First-principles data

[r²SCAN ΔSCF on r²SCAN+rVV10 geometries] (110) surface of molybdenum with a 2×1 superstructure of oxygen in threefold hollows at half-monolayer coverage, C atom (bonded to F and 2 C; one of 2 alike) of intact adsorbed hexafluorobutadiene, coverage = 0.89/nm2 (remark: its lab check passed, but had no case like this; a bond of the surface opens): C 1s core-level binding energy (CLBE, Fermi-level reference, aligned to one measured peak) = 286.24 eV
[r²SCAN-D4//ωB97X-D3(BJ)] gas-phase dissociative electron attachment e⁻ + iPr-amd → (CH3)2CHNC(CH3)NC(CH3)2⁻ + H, parent molecule: the neutral radical of the N,N'-diisopropylacetamidinato ligand (remark: not checked against measurements): thermodynamic threshold energy at 0 K = 1.52 eV
[B2GP-PLYP-D3(BJ)//ωB97X-D3(BJ)] gaseous TaClBr, name: bromochlorotantalum (remark: the doublet is spin-contaminated, so the true gap may differ much; a ground state's spin is unsure): electronic energy of the doublet relative to the quartet = 0.14 eV
[r²SCAN + T-matrix and Boltzmann transport] wurtzite aluminum nitride, substitutional Co on the Al site (CoAl), 1 × 10^20 defects per cm^3, each with charge -1 and 3 unpaired electrons, no scattering by free carriers, mean over crystal directions (remark: this method missed its lab check on dopants that give free carriers; the defect's scattering is probably a little low; leaves out scattering by the defect's spin or reorientation): drop in κ_lat at room temperature = 51 %, added lattice thermal resistivity Δ(1/κL) at room temperature = 3.0 m K/kW
[DFT-LDA] wurtzite GaN with B on 8.33% of the cation sites, stress-free, one quasi-random Ga44B4N48 cell, uniform polarization reversal through the layered hexagonal structure: Ps = ΔP/2 along the c axis = 140.8 μC cm⁻²
[r²SCAN+rVV10] originally bare (0001) face of alpha-Al₂O₃ after uptake of 2.9 HF molecules per square nanometer, periodic surface cell, 1.37 nm² in area (remark: from a provisional projection): mean ICOHP in the starting surface of the oxygen–aluminum back bonds that remain intact, surface O subsequently bonded to 1 added H = -5.83 eV, post-modification mean ICOHP of surviving back bonds to Al at surface O bonded to 1 added H = -4.11 eV
[PBEsol at r²SCAN's lattice] IGZO (InGaZnO₄) [P2/m], substitutional Si on the Ga site complexed with a native O interstitial (Si_Ga–Oᵢ), Ga and Zn ordered in rows, charge +1, C1 but nearly Cs symmetry, local vibrational mode: the highest of 4, mainly a stretch of O-O (remark: its lab check passed, but had no case like this): vibrational frequency in the harmonic approximation = 988 cm^-1
[transition-state theory on rev-vdW-DF2//r²SCAN+rVV10] OH/NH-covered β-Si₃N₄(0001), with 6.0 OH nm⁻² and 6.0 NH nm⁻², reaction Ru(chd)(CO)3 → Ru(chd)(CO)2* + CO (Ru(chd)(CO)3 = tricarbonyl(1,3-cyclohexadiene)ruthenium), 10 Pa gas pressure, 1.50 nm² cell (remark: this method missed its lab check on sticking probabilities; the slab has a lower form): log10 of the site-normalised net rate (s⁻¹) at 150 °C, parallel reactions not considered = -13.6, log10 of the site-normalised net rate (s⁻¹) at 250 °C, parallel reactions not considered = -11.2, log10 of the site-normalised net rate (s⁻¹) at 350 °C, parallel reactions not considered = -9.5, log10 of the site-normalised net rate (s⁻¹) at 450 °C, parallel reactions not considered = -8.3
[r2SCAN meta-GGA] Al3Zr [I4/mmm], off-center H on Al's site, the 4e Al site, D023 structure: Ω_rel (supercell size: 200 sites) = -2.2 Å3, nearest defect atom–Al distance = 1.91 angstrom, off-centre displacement of the H defect atom from its site = 1.30 angstrom, net atomic charge of the H defect atom from Bader analysis = -0.73 e
[r²SCAN+rVV10] wurtzite GaN with 4.17% Mg and 2.08% Ta on the cation sublattice, fully relaxed, single Ga₄₅Mg₂TaN₄₈ SQS: effective CN of N = 4.0, mean bond distance of N to its bonded neighbours = 1.949 angstrom
[transition-state theory on ωB97M(2)//PBE0-D3(BJ)] gas-phase reaction Zr(NEtMe)(OMe)3 → ZrH(OMe)3 + MeN=CHMe (remark: not checked against measurements; the saddle lies below the separated products): common logarithm of the unimolecular rate coefficient in the high-pressure limit (s⁻¹), 200 °C = -5.1, common logarithm of the unimolecular rate coefficient in the high-pressure limit (s⁻¹), 300 °C = -1.9, common logarithm of the unimolecular rate coefficient in the high-pressure limit (s⁻¹), 400 °C = 0.4
[DFT (PBEsol)] wz-AlN with Zr and compensating vacancies on 6.25% and 2.08% of the cation lattice sites, respectively, (0001)-oriented film at +1% biaxial strain, single Al₄₄Zr₃N₄₈ special quasirandom structure (remark: not checked against measurements): longitudinal acoustic velocity along c (open circuit) = 9.62 km s⁻¹
[binary-encounter-Bethe (BEB) theory on Hartree-Fock orbitals with an ωB97M-V threshold] gaseous CoH(CO), name: carbonylhydridocobalt (remark: not checked against measurements; Hartree-Fock's electronic state may differ from DFT's): maximum total ionisation cross section by electron impact = 6.48 Å², electron ionization (EI) cross-section peak energy = 90 eV
[r²SCAN with HSE06 band edges] 4H-silicon carbide, B interstitial (Bᵢ), best-case growth conditions for incorporation, μ_B = -0.03 eV with the elemental standard state as zero (remark: a lower state may be missing; not checked against measurements): charge-state +2 formation energy (EF at the VB maximum) = 2.29 eV, charge-state +1 formation energy (EF at the VB maximum) = 3.85 eV, charge-state 0 formation energy (EF at the VB maximum) = 6.75 eV, charge-state -1 formation energy (EF at the VB maximum) = 9.15 eV, defect formation energy at mid-gap = 5.42 eV
[ωB97M-V//ωB97X-D3(BJ)] gaseous Nb(NMe2)5, name: pentakis(dimethylamido)niobium: contribution of niobium 4d atomic orbitals to the molecular orbital holding the excess electron in the relaxed anion = 75 %, contribution of nitrogen 2p atomic orbitals to the molecular orbital holding the excess electron in the relaxed anion = 15 %, RMS radius of the excess-electron orbital in the relaxed anion = 1.8 angstrom
[harmonic transition-state theory on RPBE//rev-vdW-DF2] CHCOH(a) → CCOH(a) + H(a) on the Ru(101̄5) facet: log10(kf/s⁻¹) at 200 °C = 12.0, log10(kf/s⁻¹) at 300 °C = 12.2, log10(kf/s⁻¹) at 400 °C = 12.4, log10 of the reverse rate coefficient in s⁻¹ per surface site at 300 °C, for unit coverages of the reacting species = 6.8, log10 of the reaction probability per incident gas molecule at 300 °C = 0.0
[r2SCAN meta-GGA] F at the Mo(110)/N-terminated wurtzite AlN(0001̄) coincidence interface, ground-state solute site, one solute per 0.84 nm² of interface, lattice-matched at 6:5 surface cells with a 19.5° twist, AlN strained by 1.4% and -0.6% (remark: an idealized interface, with no sites tried inside the AlN): shortest F-Mo distance from the solute = 2.19 angstrom, shortest F-N distance from the solute = 2.48 angstrom, shortest F-Al distance from the solute = 2.64 angstrom, Bader charge on the F solute atom = -0.79 e, site volume of the F solute from Voronoi tessellation = 14.1 Å3
[B2GP-PLYP-D3(BJ)//ωB97X-D3(BJ)] gaseous BEtCl, name: chloro(ethyl)boron (remark: not checked against measurements): VIE = 7.86 eV, electron affinity (vertical) = 0.01 eV, electron affinity (adiabatic) = 0.58 eV, vertical detachment energy (VDE) of the anion = 1.08 eV
[r²SCAN+rVV10] fluorine-doped silicate glass (SiOF) with 7 at% F (Si₃₆F₈O₆₈ supercell), reaction Si-O + H2O → Si-OH + H-O of one molecule with one Si-O bond, at one 1.62 Å bond picked for a low transition state, with the attacked Si bonded to 1 F and 3 O, and the leaving O to 2 Si at an angle of 135° to the bond, at the transition state (remark: the glass is a bond-switching model): partial charge of the attacked silicon from Bader analysis = 3.27 e, AIM charge on the departing oxygen atom = -1.55 e, AIM charge on the oxygen atom from the reactant molecule = -1.44 e, Bader charge on the transferred H atom = 0.67 e
[RPBE//rev-vdW-DF2] the reaction CH2OH* → CHOH* + H* on Si-terminated tetragonal MoSi2(112) (remark: not checked against measurements; the surface itself rearranges): reaction energy at infinite separation of the adsorbed species = 0.36 eV
[DD-r²SCAN] diamond cubic silicon, substitutional Mg (MgSi), total spin moment of 2 μB in the 0 charge state and 1 μB in the -1 charge state (remark: the spin is unsure; such values missed their lab check): reorganization energy in charge state 0, from the optimized geometry of charge state -1 = 0.10 eV, electron–phonon coupling strength (Huang–Rhys factor) in charge state 0, from the geometry of charge state -1 = 5.1, accepting-mode phonon energy ħΩ for charge state 0, along the 0/-1 configuration coordinate = 20 meV, reorganization energy in charge state -1, from the optimized geometry of charge state 0 = 0.14 eV, electron–phonon coupling strength (Huang–Rhys factor) in charge state -1, from the geometry of charge state 0 = 5.1, accepting-mode phonon energy ħΩ for charge state -1, along the 0/-1 configuration coordinate = 27 meV
[r²SCAN+rVV10] (Lu, Ta)-codoped t-HfO₂ (P42/nmc) with dopants on 3.12% and 3.12% of cation sites, respectively, fully relaxed, single Hf₃₀LuTaO₆₄ SQS: effective CN of O = 3.3, mean bond distance of O to its bonded neighbours = 2.132 angstrom
[HSE06 hybrid DFT] cassiterite (tin dioxide), substitutional Ti on the Sn site (TiSn), atoms exchanged with reservoirs of the pure elements (remark: a hybrid suits this metal reservoir poorly; not checked against measurements): defect formation energy at mid-gap = -4.12 eV, preferred defect charge q with the electron chemical potential at mid-gap = 0.00 e, charge-state +2 formation energy (EF at the VB maximum) = -4.55 eV, charge-state 0 formation energy (EF at the VB maximum) = -4.12 eV
[transition-state theory on HSE06-D3(BJ)//r²SCAN+rVV10] wurtzite ZnO(0001) surface hydroxylated with 5.6 OH/nm² at bridging sites, reaction O-H* + RuO4 → O-RuO3(OH)*, 10 Pa gas pressure, 1.08 nm² cell (remark: r2SCAN+rVV10 missed its lab check on sticking probabilities; a higher saddle may lie on the way; includes a rearrangement of the surface; its electronic state is in doubt; the path was followed in a higher electronic state; the polar slab has an unscreened field): Ea(from adsorbed state, 250 °C) in the Arrhenius rate law = 0.41 eV, log k (base 10, k in s⁻¹) for the surface reaction from the adsorbed state at 250 °C = 8.8, log10 of the one-way (forward) rate per site in s⁻¹ at 250 °C, with no reverse reaction = 3.9